Crystal	Case	Functional	Remark	Lowest-energy charge state with the Fermi level at the GaN valence band edge [e]	Stable charge state at the CBM of GaN [e]
N DB with two Si back bonds and one Ga back bond near the Si3N4/GaN interfaces on the polar faces	amorphous Si3N4 on GaN(0001) (Ga face), interface no. 1, 1.1 Å from the interface into the Si3N4	TASK	one site in one model; shallow levels aren't counted	1	-1
interstitial H near the interface of SiO2 on GaN(1-100)	5.7 Å into the GaN from interface 1, bonded to 1 Ga + 1 N at charge +1, bonded to 3 Ga at charge -1	HISS	one site in one model; shallow levels aren't counted	1	-1
N dangling bond with three Ga back bonds close to the interface of Al2O3 on (0001) GaN	1.2 Å inside GaN from interface 2, Al2O3/GaN on the (000-1) N face	TASK	one site in one model; shallow levels aren't counted	0.00	-1